First-principles data

CsRb$_{3}$Pb$_{4}$Br$_{12}$ (space group #229) by r²SCAN (remark: doubtful: the cell and its end members may not have kept one structure) → energy of mixing ΔE$_{mix}$ (reference states: CsPbBr$_{3}$ and RbPbBr$_{3}$, both in space group Pm$\bar{3}$m) -0.026 meV per atom